HSE06 gives Li4Ge2S5O [Cm] an enthalpy of formation of -1.06 eV/atom.
HSE06 predicts that TiMoTaSe6 [P3m1] (remark: doubtful: it includes the strain energy of another functional's geometry) has an enthalpy of formation of -0.85 eV/atom.
r²SCAN gives Cs2FeF5 [P4/mmm] an enthalpy of formation of -2.90 eV/atom.
HSE06+D3(BJ) predicts that ordered Ga0.5Al0.5Sb [P6_3mc] (remark: doubtful: it includes the strain energy of another functional's geometry) has an enthalpy of formation of 0.09 eV/atom.
r²SCAN gives ScCuOSe [R-3m] an enthalpy of formation of -2.01 eV/atom.
OFR2 predicts that ScCuPb [P6_3mc] (remark: doubtful: it includes the strain energy of another functional's geometry) has an enthalpy of formation of -0.37 eV/atom.
LDA gives ordered Sr2Ir2GaSi0.5Ge0.5 [I4mm] (remark: doubtful: it includes the strain energy of another functional's geometry) an enthalpy of formation of -0.59 eV/atom.
WC predicts that SnGe4Pb [P3m1] (remark: doubtful: it includes the strain energy of another functional's geometry) has an enthalpy of formation of 0.15 eV/atom.
HSE06 predicts that WZrSe4 [Cmm2] (remark: doubtful: it includes the strain energy of another functional's geometry) has an enthalpy of formation of -0.88 eV/atom.
r2SCAN+rVV10 predicts that CoAg2Sn4 [C2/m] has an enthalpy of formation of 0.04 eV/atom.
r²SCAN gives LaPdAl [P-6m2] an enthalpy of formation of -0.76 eV/atom.
In the lab, AgGaSe2 (I-42d) shows a formation enthalpy of -239.4 kJ/mol (298 K, EMF). HSE06 gives AgGaSe2 [P42/m] an enthalpy of formation of -0.53 eV/atom.
GGA-PBEsol predicts that YRu2Hg3 [P6/mmm] has an enthalpy of formation of 0.22 eV/atom.
r²SCAN gives AgAu3In [P-1] (remark: doubtful: it includes the strain energy of another functional's geometry) an enthalpy of formation of -0.08 eV/atom.
GAM gives Mg2CuF8 [C2/m] (remark: doubtful: it includes the strain energy of another functional's geometry) an enthalpy of formation of -2.22 eV/atom.
GGA-PBEsol predicts that WIr2Co [Amm2] has an enthalpy of formation of -0.27 eV/atom.
mBEEF gives ordered In0.125Al0.875As0.875Sb0.125 [Cm] (remark: doubtful: it includes the strain energy of another functional's geometry) an enthalpy of formation of -0.57 eV/atom.
LDA predicts that CsCu2Br3 [Cmcm] has an enthalpy of formation of -1.02 eV/atom.
GGA-PBEsol gives Cu2MgGeS2Se2 [C2] an enthalpy of formation of -0.55 eV/atom.
SOGGA predicts that Cu2AuAl [P4/mmm] has an enthalpy of formation of -0.20 eV/atom.
GGA-PBEsol gives LuBiO3 [R3c] an enthalpy of formation of -2.40 eV/atom.
r2SCAN+rVV10 gives Ba2TaO4 [I4/mmm] an enthalpy of formation of -3.12 eV/atom.
HSE06 predicts that V4WC4N [R-3m] has an enthalpy of formation of -0.48 eV/atom.
PET-OMat-S (machine-learned potential) predicts that CoCuAl2 [Cmme] has an enthalpy of formation of -0.38 eV/atom.
HSE06 gives CoNi4Ru2Ge4 [P3m1] (remark: doubtful: it includes the strain energy of another functional's geometry) an enthalpy of formation of -0.11 eV/atom.
GGA-PBEsol gives CoCuP [F-43m] an enthalpy of formation of -0.27 eV/atom.
GGA-PBEsol predicts that Cd3ZnSe2Te2 [R3m] has an enthalpy of formation of -0.46 eV/atom.
GGA-PBEsol predicts that AgLi2LaBi2 [P-3m1] has an enthalpy of formation of -0.60 eV/atom.
GGA-PBEsol predicts that FeAl2B2 [P4/mbm] has an enthalpy of formation of -0.24 eV/atom.
GGA-PBEsol gives Y6Bi5S [C2/m] an enthalpy of formation of -1.13 eV/atom.
GGA-PBEsol predicts that ScMnPd4 [F-43m] has an enthalpy of formation of -0.34 eV/atom.
SevenNet-0 (machine-learned potential) predicts that YAlCO [R-3m] has an enthalpy of formation of -1.65 eV/atom.